DFT results

Crystal & Symmetry & Functional & Remark & Result \\
\hline
Ru$_2$CoMgC & P4/mmm & r2SCAN & metallic, and in good metals electrons carry most of the heat & bulk/shear modulus ratio 1.88; speed of sound (longitudinal) 6.66 km/s; sound velocity v$_T$ (shear mode) 3.72 km/s; average sound velocity 4.14 km/s; Debye temperature T$_D$ 532 K; amorphous limit of the lattice thermal conductivity 1.5 W/mK \\
Co$_4$Ca$_3$P$_4$ & I-43m & r2SCAN & - & magnetic moment 0.18 μB/atom \\
InIr$_3$Mg$_2$ & Cmmm & r2SCAN & - & NN Mg–Ir separation 2.68 Å; NN Ir–In separation 2.72 Å \\
Al$_5$WTi$_6$ & Cmmm & r2SCAN & - & real permittivity ε′ at 633 nm 0.75; imaginary part of the dielectric function at 633 nm 24 \\
In$_2$Cu$_2$Pt$_2$ZrHf & P-4m2 & r2SCAN & - & 450 nm reflectance 42 %; 550 nm reflectance 43 %; 633 nm reflectance 51 %; 650 nm reflectance 53 % \\
disilicon dinitride oxide & Cmc2$_1$ & r2SCAN & - & EFG V$_{zz}$ (N) -4.68 ×10²¹ V/m²; EFG asymmetry parameter η at the N site 0.05; magnitude of the N quadrupole coupling constant 2.31 MHz; highest nuclear quadrupole resonance frequency of nitrogen 1.76 MHz \\
ZnAg$_5$Ba$_6$ & Cmmm & r2SCAN & - & unscreened Drude plasma energy 3.65 eV; minimum principal-axis bare plasma energy ħω_p,min 3.50 eV; position of the lowest plasmon resonance 6.64 eV; opaque-surface solar absorptance α$_{sol}$ 48 %; light transmittance τ$_v$ of a 10 nm layer 46 %; width of the hyperbolic region 0.00 eV \\
HgBaI$_4$ & I4$_1$/amd & r2SCAN+rVV10 & - & Ba 5p PDOS per atom integrated over occupied states 6.0; mean energy of the filled barium 5p states measured from the valence band edge -12.26 eV; Hg 5d PDOS per atom integrated over occupied states 10; mean energy of the filled mercury 5d states measured from the valence band edge -5.87 eV; I 5p PDOS per atom integrated over occupied states 5.6; mean energy of the filled iodine 5p states measured from the valence band edge -1.05 eV \\
KCrUO$_9$N & P2$_1$/c & HSE06 & - & calculated direct gap E$_g$^dir 3.96 eV; calculated E$_g$ (with SOC) 3.80 eV; calculated smallest same-k valence-to-conduction gap with SOC 3.82 eV \\
C$_{16}$H$_{14}$N$_2$O$_2$S & P-1 & r2SCAN+rVV10 shifted to the HSE06 gap & - & n(589 nm) at 23° from the a axis 1.71; principal refractive index at 589 nm (axis inclined 28° to c) 1.89; n(589 nm) at 51° from the b axis 2.07 \\
Ni2IrSi & Fmmm & r2SCAN & - & single-crystal elastic constant C11 374 GPa; single-crystal elastic constant C12 201 GPa; single-crystal elastic constant C13 187 GPa; single-crystal elastic constant C22 386 GPa; single-crystal elastic constant C23 201 GPa; single-crystal elastic constant C33 366 GPa \\
Bi$_2$In$_3$Ba$_2$ & C2/m & r2SCAN+rVV10 & - & K$_0$ 30 GPa \\
VFe2Pd & P4/mmm & r2SCAN & - & V 3d PDOS per atom integrated over occupied states 3.9; mean energy of the filled vanadium 3d states measured from the Fermi level -2.14 eV; Fe 3d PDOS per atom integrated over occupied states 6.7; mean energy of the filled iron 3d states measured from the Fermi level -2.80 eV; Pd 4d PDOS per atom integrated over occupied states 9.3; mean energy of the filled palladium 4d states measured from the Fermi level -4.05 eV \\
Cs2Li2TiO4 & P-1 & HSE06 & - & calculated direct gap E$_g$^dir 5.71 eV; calculated E$_g$ (with SOC) 5.58 eV \\
Mg$_5$Y$_6$Sb & Cmmm & r2SCAN & - & NN Y–Mg separation 3.18 Å; NN Y–Sb separation 3.25 Å \\
BaCu2MnBr8 & C2/m & r2SCAN+U+rVV10 & - & enthalpy of formation -1.06 eV atom⁻¹ \\